Computed values

PET-OMat-S (machine-learned potential) predicts that ordered Cd₀.₈Zn₀.₂Se (space group R3m) (remark: without LO-TO splitting) has a top zone-centre optical mode of 209 cm^-1. SevenNet-0 (machine-learned potential) predicts that BiCa₂F (space group P4/nmm) (remark: without LO-TO splitting) has a top zone-centre optical mode of 251 cm^-1. PET-OMat-S (machine-learned potential) predicts that Ir₆Hf₅Mg (space group Immm) (remark: without LO-TO splitting) has a top zone-centre optical mode of 293 cm^-1. MACE-MPA-0 (machine-learned potential) gives InAgPdRh (space group F-43m) (remark: without LO-TO splitting) a top zone-centre optical mode of 159 cm^-1. MACE-MPA-0 (machine-learned potential) predicts that Ca2AuGa (space group Fm-3m) (remark: without LO-TO splitting) has a top zone-centre optical mode of 171 cm^-1. PBEsol gives Ga₂CdGeO₆ (space group C2/c) (remark: without LO-TO splitting) a top zone-centre optical mode of 793 cm^-1. MACE-MPA-0 (machine-learned potential) gives ordered BeHg₀.₅Zn₀.₅S₂ (space group Cm) (remark: without LO-TO splitting) a top zone-centre optical mode of 541 cm^-1. rVV10 predicts that SnAt2 (space group P63mc) (remark: without LO-TO splitting) has a top zone-centre optical mode of 129 cm^-1. PET-OMat-S (machine-learned potential) gives Hf2NiC (space group Cmcm) (remark: without LO-TO splitting) a top zone-centre optical mode of 616 cm^-1. PBEsol gives HfFeB4 (space group Cmmm) (remark: without LO-TO splitting) a top zone-centre optical mode of 1019 cm^-1. PET-OMat-S (machine-learned potential) predicts that Sn₂Zn₂Y (space group Cmcm) (remark: without LO-TO splitting) has a top zone-centre optical mode of 177 cm^-1. PET-MAD-S 1.6 (machine-learned potential) gives Ge₁₁C (space group C2) (remark: without LO-TO splitting) a top zone-centre optical mode of 532 cm^-1. SevenNet-0 (machine-learned potential) gives Fe₅TaTi₄ (space group P4/mmm) (remark: without LO-TO splitting) a top zone-centre optical mode of 292 cm^-1. PBEsol gives Ga₃CuIr₄ (space group I4/mmm) (remark: without LO-TO splitting) a top zone-centre optical mode of 253 cm^-1. PET-MAD-S 1.6 (machine-learned potential) gives MgBa₂S₂I₂ (space group I4/mmm) (remark: without LO-TO splitting) a top zone-centre optical mode of 338 cm^-1. PET-OMat-S (machine-learned potential) predicts that Rh₅ZrSc₄ (space group P4/mmm) (remark: without LO-TO splitting) has a top zone-centre optical mode of 327 cm^-1.